hexagonal gallium nitride, Fe_{Ga}-Li_{Ga} complex, charge 0, spin 5/2, about C1 symmetry, nucleus: Li with 4 N at 1.93 to 2.30 Å, part of the defect, 3.17 Å from the atom with the most spin / r2SCAN on HSE06 geometries (remark: the ground state is unsure; may be spin-contaminated; the sign means little, as η is near 1) / e²qQ/h for ⁷Li: 0.28 MHz
beta-Ga2O3 (space group C2/m), Li on Ga's site next to interstitial Li, charge 0, spin 1/2, on the Ga site with 4 O at a mean 1.84 Å, about C1 symmetry, nucleus: Li with 3 O at 1.79 to 1.95 Å, 1 Li at 2.24 Å and 1 Ga at 2.49 Å, part of the defect, 3.14 Å from the atom with the most spin / DD-PBE0 on HSE06 geometries (remark: a lower, rearranged state exists; the sign means little, as η is near 1) / e²qQ/h for ⁷Li: 0.34 MHz